* WC-type hafnium monosulfide [No. 187], (112̄0) biaxial strain, ε = +2.4%: r²SCAN average DOS within approximately ±0.2 eV of the Fermi level 0.056 states/eV per atom, elastic strain energy 18.08 meV per atom, average of the two in-plane principal stresses (tension taken as positive) 6.970 GPa
* MgZn₂Sb₂ [No. 164]: WC average DOS within approximately ±0.2 eV of the Fermi level 0.183 states/eV per atom
* body-centered cubic sodium: vdW-DF3-opt1 average DOS within approximately ±0.2 eV of the Fermi level 0.448 states/eV per atom, Fermi-surface average of vF 10.84 10⁵ m/s, ħω_p (directional average) 6.127 eV, ⟨ρλ⟩ (orientational average) 13.69 10⁻¹⁶ Ω m² [experiment: plasma energy = 5.91 eV (from optical plasma edge, core polarisation neglected)]
* Zn₂Ni₃Si [No. 166]: HSE06 average DOS within approximately ±0.2 eV of the Fermi level 0.212 states/eV per atom
* PdAgC₂ [No. 194], same cell size and shape as PdAgO₂: LDA average DOS within approximately ±0.2 eV of the Fermi level 0.860 states/eV per atom
* SrPt3Zn2 [P6/mmm]: rMS-RPBEl average DOS within approximately ±0.2 eV of the Fermi level 0.354 states/eV per atom
* TaRhNi₄ [No. 216]: r2SCAN+rVV10 average DOS within approximately ±0.2 eV of the Fermi level 1.018 states/eV per atom
* NiRh₂ [No. 71], same cell size and shape as IrRh₂: r²SCAN average DOS within approximately ±0.2 eV of the Fermi level 1.383 states/eV per atom, Fermi-surface average of vF 2.853 10⁵ m/s, electron spin polarization in an energy window around EF -7.99 %, highest spin moment of any atom 1.005 μB, ħω_p (directional average) 5.802 eV, ⟨ρλ⟩ (orientational average) 6.420 10⁻¹⁶ Ω m²